Computed values

Formula & System & Theory & Remark & BE(Hf 4f7/2) relative to E_vac of the surface prior to adsorption (single-line experimental calibration) [eV] \\
\hline
hydroxyl-covered monoclinic HfO2(-111) with OH densities of 2.3 nm⁻² (terminal) and 2.3 nm⁻² (bridging) & Hf atom (in C4H13HfN2; bonded to H and 2 N, and to 2 O of the surface) of the adsorbed product of the step O-Hf(NMe2)3* → O-HfH(NMe2)2* + MeN=CH2 (earlier: Hf(NMe2)4 binds at O-H and loses NMe2 as HNMe2), coverage 0.76 per nm² & r²SCAN ΔSCF on r²SCAN+rVV10 geometries & its lab check passed, but had no case like this; its calibration, in a metal, may not carry over; the product may have lower forms; less sure for a transition metal in a compound & 20.57 \\